DFT results

InPb$_{3}$Al$_{8}$ (P$\bar{3}$m1, no. 164) was studied in MACE-MPA-0 (machine-learned potential) (remark: doubtful: the cell and its end members may not have kept one structure), where its energy of mixing from InAl2 and PbAl2 in the P-3m1 structure equals 4.484 meV/atom.